Computed values

Within HSE06 ΔSCF on r2SCAN geometries, an O atom (neighbours Ga at 1.85 Å (which has 4 O), Ga at 1.89 Å (4 O), In at 2.15 Å (6 O); 2.51 Å from the defect) at an O vacancy (charge +2; the missing O was bonded to 2 Ga and 1 Zn; nearest metals Zn at 1.6 Å, Ga at 2.3 Å, Ga at 2.3 Å, Ga at 2.6 Å and Ga at 3.2 Å) in amorphous-phase InGaZnO4 (remark: not checked against measurements; a learned potential made the glass; without the cell's charged background, about 0.2 eV higher per unit of positive charge) is found to have an O 1s core-level binding energy shift relative to the O average in the defect-free film of 0.79 eV.